BaSrLaCa3 (space group I4/mmm) | AM05 | theoretical band gap: 0.00 eV
monoclinic As<sub>2</sub>Te<sub>3</sub> | mBEEF | theoretical band gap: 0.51 eV [experiment: band gap = 1.0 eV (298 K)]
Ca<sub>3</sub>S<sub>2</sub>Te (space group P-3m1), -1.5% biaxial strain in the (0001) plane | DFT-HSE06 | theoretical band gap: 1.88 eV
CsTlIn<sub>2</sub>I<sub>4</sub> (space group P2/m) | DFT-HSE06 | theoretical band gap: 2.66 eV
zincblende MgSe | LDA (VWN) | theoretical band gap: 2.40 eV [experiment: band gap = 4.05 eV (zinc blende, 300 K)]
rock-salt CdS, -0.5% uniaxial strain along [110] | WC (remark: doubtful: the gap is so narrow that the bands may be crossed or inverted) | theoretical band gap: 0.10 eV [experiment: unstrained CdS (wurtzite, P63mc): band gap = 2.41 eV (direct)]
MgLuZn (space group P-62m) | HISS (remark: doubtful: it relaxed to a cell whose proportions differ from the given one's by over 8%) | theoretical band gap: 0.00 eV
As2Se3 (space group C2/m), -3% uniaxial strain along [100] | HSE06+D3(BJ) | theoretical band gap: 0.77 eV [experiment: unstrained As2Se3 (amorphous): optical gap = 1.76 eV (300 K, liquid quenched)]
CsLaO<sub>2</sub> (space group R3m) | revTPSS | theoretical band gap: 3.12 eV
TiAg<sub>3</sub> (space group P6<sub>3</sub>/mmc), -2% biaxial strain in the (0001) plane | PBEsol+DMFT | theoretical band gap: 0.00 eV
KNO<sub>2</sub> (space group Imm2) | DFT-HSE06 | theoretical band gap: 4.52 eV
Li<sub>3</sub>NbS<sub>3</sub>Te (space group R3m) | DFT-HSE06 | theoretical band gap: 3.10 eV
V<sub>2</sub>Ru (space group C2/m) | DFT-HSE06 | theoretical band gap: 0.00 eV
VSe<sub>2</sub> (space group R3m), at 2 GPa | DFT (LDA) | theoretical band gap: 0.00 eV
LiCu<sub>2</sub>Ge (space group Fm-3m) | MS2 | theoretical band gap: 0.00 eV
NaMg<sub>2</sub>InSeS<sub>3</sub> (space group Cm) | DFT-HSE06 | theoretical band gap: 3.42 eV
MgZnTe2 (space group R3m) | r2SCAN+rVV10 | theoretical band gap: 1.83 eV
MgAg<sub>2</sub>SnTe<sub>4</sub> (space group I-4), +2.4% uniaxial strain along [100] | PBE0 | theoretical band gap: 1.69 eV
CHf₂MoN₂ (space group Imm2, No. 44) | DFT-HSE06 | theoretical band gap: 0.00 eV
ZrScAg<sub>2</sub>Ga<sub>2</sub> (space group C2/m) | DFT-HSE06 | theoretical band gap: 0.00 eV
antifluorite Mg<sub>2</sub>Si, +2% biaxial strain in the (111) plane | DFT-HSE06 | theoretical band gap: 0.49 eV [experiment: unstrained Mg2Si (cubic, Fm-3m): band gap = 0.77 eV]
PbO (space group I4/m), +2.4% shear strain between [100] and [001] | TASK | theoretical band gap: 2.68 eV [experiment: unstrained PbO (phase not stated): band gap = 2.8 eV]
HfCoGe2 (space group P4/nmm), +4.5% biaxial strain in the (110) plane, other dimensions held | DFT-HSE06 | theoretical band gap: 0.00 eV
ordered Cd<sub>0.75</sub>Zn<sub>0.25</sub>Te (space group Amm2), +3% uniaxial strain along [100] | DFT-HSE06 | theoretical band gap: 1.48 eV